{"compound": "CsCl-type RuAl(110) surface", "system": "8.4 Å film", "method": "PBEsol", "E_surf [J/m2]": 2.5}
{"compound": "B2 NiAl", "space_group": "Pm-3m", "system": "(110) surface, 8.1 Å film", "method": "PBEsol", "E_surf [J/m2]": 1.8}
{"compound": "hcp Al(112̄0) surface", "system": "7.1 Å film", "method": "PET-OMat-S (machine-learned potential)", "E_surf [J/m2]": 0.9, "measured": "Al (Fm-3m): mean surface energy = 0.98 J/m² (solid-vapor surface)"}
{"compound": "ferroelectric LiNbO₃(112̄0) surface", "system": "10.4 Å film", "method": "LDA", "remark": "doubtful: it includes the strain energy of another functional's geometry", "E_surf [J/m2]": 1.5}